Within r2SCAN+rVV10, an unsupported (101) nanosheet comprising 8 cationic layers of orthorhombic Pca21-Hf0.5Zr0.5O2 (c-axis polarization, Hf and Zr occupying alternate planes, 1×2 lateral cell, adsorbed F⁻ on the positive face and F on O sites on the negative face, each at a coverage of 1 per 74 Å²) (remark: not checked against measurements) is found to have a change from the bulk in the spacing between cation layers 1 and 2 (counted from the polarization's positive face) of -23.0 %, a change from the bulk in the spacing between cation layers 2 and 3 (counted from the polarization's positive face) of 9.5 %, a change from the bulk in the spacing between cation layers 3 and 4 (counted from the polarization's positive face) of -2.6 %, a change from the bulk in the spacing between cation layers 4 and 5 (counted from the polarization's positive face) of 1.6 %, a change from the bulk in the spacing between cation layers 5 and 6 (counted from the polarization's positive face) of -0.9 % and a change from the bulk in the spacing between cation layers 6 and 7 (counted from the polarization's positive face) of 6.0 %.
an unsupported (101) nanosheet comprising 12 cationic layers of orthorhombic Pca21-HfO2 (polar along c, 1×2 lateral cell, O²⁻ excess on the positive face and equal deficit on the negative face, each 1 per 73 Å²) was studied in r2SCAN+rVV10 (remark: not checked against measurements), where its change from the bulk in the spacing between cation layers 1 and 2 (counted from the polarization's positive face) equals -20.4 %, its change from the bulk in the spacing between cation layers 2 and 3 (counted from the polarization's positive face) equals 9.4 %, its change from the bulk in the spacing between cation layers 3 and 4 (counted from the polarization's positive face) equals -1.2 %, its change from the bulk in the spacing between cation layers 4 and 5 (counted from the polarization's positive face) equals -0.2 %, its change from the bulk in the spacing between cation layers 5 and 6 (counted from the polarization's positive face) equals -0.2 % and its change from the bulk in the spacing between cation layers 6 and 7 (counted from the polarization's positive face) equals 0.0 %.
a free-standing (101) film of 12 cation layers cut from polar orthorhombic (Pca21) ZrO2 (polar axis c, 1×2 cell, with 1 × (O²⁻ added on the positive face and O²⁻ taken off on the negative face) per 74 Å² cell) was studied in r2SCAN+rVV10 (remark: not checked against measurements), where its change from the bulk in the spacing between cation layers 1 and 2 (counted from the polarization's positive face) equals -19.3 %, its change from the bulk in the spacing between cation layers 2 and 3 (counted from the polarization's positive face) equals 7.6 %, its change from the bulk in the spacing between cation layers 3 and 4 (counted from the polarization's positive face) equals -1.8 %, its change from the bulk in the spacing between cation layers 4 and 5 (counted from the polarization's positive face) equals 0.0 %, its change from the bulk in the spacing between cation layers 5 and 6 (counted from the polarization's positive face) equals -0.2 % and its change from the bulk in the spacing between cation layers 6 and 7 (counted from the polarization's positive face) equals 0.2 %.